Simulation summary

1. Sn3O4 (C2/m): HSE06 computed electronic band gap 1.82 eV; vs experimental value: Sn3O4 (phase not stated): optical gap 2.62 eV (hydrothermally grown microspheres)
2. Li3Y2IrI4 (R-3m): r²SCAN+rVV10 current spin polarization P (majority minus minority) 0.0 %, v_F (rms) 4.40 10⁵ m/s, lowest plasma frequency ω_p along any direction 0.02 eV, resistivity × mean free path (ρλ) 166.6 10⁻¹⁶ Ω m², minimum ρλ over the transport axes 111.1 10⁻¹⁶ Ω m², largest principal plasma frequency 1.42 eV
3. ThAsTe2 (Cmcm): r²SCAN+rVV10 mass density 8.13 g/cc, decomposition energy (negative if stable) 116 meV atom⁻¹, atomisation energy per atom 4.58 eV/atom, Fermi-level density of states 0.29 per eV per atom
4. NbMnRh6 (Fm-3m): PBE mass density 11.12 g/cc, decomposition energy (negative if stable) 36 meV atom⁻¹, atomisation energy per atom 5.95 eV/atom, Fermi-level density of states 1.07 per eV per atom
5. BaCdBiAs (I4/mmm): r²SCAN+rVV10, from the optical spectrum free-carrier plasma frequency ω_p 3.56 eV
6. hexagonal Pd2Ge: r²SCAN energy width of the hyperbolic regime 0.00 eV, chroma √(a*² + b*²) 5, CIE L* 81, red–green coordinate a* -5, colour coordinate b* 3, minimum ħω_p over polarizations 4.56 eV
7. KNaB10C2 (I4mm): r²SCAN electronic part of the relative permittivity (ε_el) 5.61, frequency of the softest optical mode at the Brillouin-zone center 134 1/cm, highest phonon frequency at Γ with the non-analytical term correction 1316 1/cm
8. BeB2S4 (Pna21): G₀W₀@r²SCAN lowest direct QP gap from one-shot GW starting from r2SCAN 3.76 eV, minimum direct gap minus fundamental gap from G0W0 on top of r2SCAN 0.00 eV